An O atom (bonded to 2 In and 1 Ga; to 3 In and 1 Ga without the defect; 3.06 Å from the defect) at interstitial H (charge +1; as a hydroxyl; nearest metals Ga at 2.4 Å, In at 2.6 Å, Zn at 2.7 Å, Zn at 2.7 Å and Ga at 2.9 Å) in a-InGaZnO4 (cooling rate 3 K/ps) was studied in LAK on r2SCAN geometries (remark: such values missed their lab check; a learned potential made the glass), where its ¹⁷O quadrupole coupling constant (C_Q) equals 5.40 MHz. the isolated neutral Ti–Cu diatomic system (spin-polarized (unrestricted), lowest state found) was studied in scalar-relativistic r2SCAN, where its expectation value of S² at a separation of 1.1 Å equals 3.77, its expectation value of S² at a separation of 1.2 Å equals 3.78, its expectation value of S² at a separation of 1.3 Å equals 3.78, its expectation value of S² at a separation of 1.4 Å equals 3.77, its expectation value of S² at a separation of 1.5 Å equals 3.76 and its expectation value of S² at a separation of 1.6 Å equals 3.77. Within r2SCAN+rVV10//rev-vdW-DF2, the reaction Ta((CH3)3CN)(NH2)* → Ta((CH3)3CNH)(NH)* on N-terminated ε-TaN(10-11) (remark: the same calculation in rev-vdW-DF2 missed its lab check) is found to have a transition-state energy relative to the adsorbed reactant of 2.02 eV. Within DD-PBE0, a single water molecule incorporated molecularly or as two hydroxyl groups in amorphous indium gallium zinc oxide (In:Ga:Zn = 1:4:1) (at a site beside a void where it rests at charge 0 as two hydroxyls, with O bonded to Ga at 1.90 Å, Zn at 2.08 Å, In at 2.38 Å, and O bonded to Zn at 1.96 Å, Zn at 2.11 Å, In at 2.28 Å, Fermi level at the conduction band minimum, against water vapour) (remark: a learned potential made the glass; not checked against measurements, and a related check on crystals missed; without dispersion; one site in one model; includes a lasting rearrangement of the glass) is found to have a charged-state formation energy (q = 0) of -0.56 eV. Within DFT (r2SCAN), Cu_i at the Lomer dislocation in Ge (Fd-3m) (Burgers vector 1/2⟨110⟩, line along ⟨110⟩, glide plane (001), core structure: 5/7 ring, one defect per 16.1 Å of line) (remark: the crystal between the cell's cores is strongly sheared) is found to have a nearest-neighbour distance of Cu in the bulk, charge state +1 of 2.45 Å and a Löwdin charge of Cu in the bulk, charge state +1 of 0.83 e. one N atom replacing one O atom in amorphous In-Ga-Zn oxide (In:Ga:Zn atomic ratio 2:2:1) (charge +1, as N bonded to an O, with O bonded to In at 2.16 Å, In at 2.21 Å, In at 2.28 Å, and N bonded to Zn at 2.04 Å, In at 2.15 Å, In at 2.48 Å, In at 2.58 Å) was studied in DFT (r2SCAN) (remark: a learned potential made the glass), where its d_O-N equals 1.581 Å, its highest harmonic frequency from a partial Hessian of the defect atoms only equals 703 cm^-1, its QTAIM charge of that O atom equals -0.95 e and its QTAIM charge of that N atom equals -0.90 e. Within LAK on r2SCAN geometries, an O atom (bonded to 3 Ga; 3.60 Å from the defect) at an O vacancy holding two H (charge +2; as one H on metal and a hydroxyl; the missing O was bonded to 3 Ga; nearest metals Ga at 1.8 Å, Ga at 1.8 Å, Ga at 2.6 Å, Ga at 3.1 Å and Ga at 3.5 Å) in amorphous Ga2O3 (remark: such values missed their lab check; a learned potential made the glass) is found to have a ¹⁷O quadrupole coupling constant (C_Q) of 5.62 MHz. An O atom (bonded to 1 In and 2 Zn; 3.59 Å from the defect) at interstitial H (charge -1; as H on metal; nearest metals Zn at 1.6 Å, In at 1.9 Å, Zn at 2.7 Å, Zn at 2.8 Å and Zn at 2.8 Å) in amorphous In-Zn oxide (In:Zn = 1:2) was studied in DFT (r2SCAN) (remark: such values missed their lab check; a learned potential made the glass; the structure isn't a minimum in HSE06; usually not the lowest form at this charge; the sign means little, as η is near 1), where its ¹⁷O quadrupole coupling constant (C_Q) equals -1.86 MHz and its EFG tensor asymmetry equals 0.96. oxygen vacancy in amorphous mixed Ga–Zn oxide, metal ratio Ga:Zn = 1:5 (E_F − E_CBM = 0, Δμ = 0 with respect to ½O2) was studied in HSE06 (relaxed in HSE06) (remark: a learned potential made the glass; not checked against measurements), where its sample-to-sample standard deviation of the sum of the lowest formation energy and the long-range migration barrier, charge state +2 equals 0.34 eV. the gas-phase dissociation InBr3(NCMe)⁺ → InBr3 + MeCN⁺ (NCMe: acetonitrile) was studied in ωB97M-V//ωB97X-D3(BJ) (remark: not checked against measurements), where its dissociation energy (T = 0 K) equals 3.58 eV. the isolated neutral F–Co diatomic system (lowest potential curve found, separated-atom asymptote set to zero) was studied in scalar-relativistic MP2 (remark: not checked against measurements), where its interaction potential at an internuclear distance of 0.9 Å equals 48.69 eV, its interaction potential at an internuclear distance of 1 Å equals 27.38 eV, its interaction potential at an internuclear distance of 1.1 Å equals 14.09 eV, its interaction potential at an internuclear distance of 1.2 Å equals 5.720 eV, its interaction potential at an internuclear distance of 1.3 Å equals 0.641 eV and its interaction potential at an internuclear distance of 1.4 Å equals -2.274 eV. Within TASK, Al5W (P6322) (remark: not checked against measurements) is found to have a ρλ along the a axis at constant λ of 24.4 ×10⁻¹⁶ Ω m², a c-axis ρ₀λ figure of merit in the constant-mean-free-path approximation of 27.9 ×10⁻¹⁶ Ω m² and an orientation-averaged ρ₀λ figure of merit in the constant-mean-free-path approximation of 25.4 ×10⁻¹⁶ Ω m².